DFT results

crystal	theory	remark	result
reaction MoHCp(CO)2* → MoCp(CO)2* + H* on Mo(110)	harmonic transition-state theory on r2SCAN+rVV10//rev-vdW-DF2	the same calculation in rev-vdW-DF2 missed its lab check on barriers	log10 of the forward rate constant in s⁻¹ (200 °C) 12.6; log10 of the forward rate constant in s⁻¹ (300 °C) 12.8; log10 of the forward rate constant in s⁻¹ (400 °C) 12.9; log10 of the backward rate constant in s⁻¹ (300 °C, per site at unit coverages) 8.4
CH₂C(CH)O* + O* -> CH₂C(C)O* + OH* on Ru (0001)	harmonic transition-state theory on RPBE//rev-vdW-DF2	-	log10 of the forward rate constant in s⁻¹ (200 °C, per site at unit coverages) -1.8; log10 of the forward rate constant in s⁻¹ (300 °C, per site at unit coverages) 0.9; log10 of the forward rate constant in s⁻¹ (400 °C, per site at unit coverages) 2.7; log10 of the backward rate constant in s⁻¹ (300 °C, per site at unit coverages) 4.4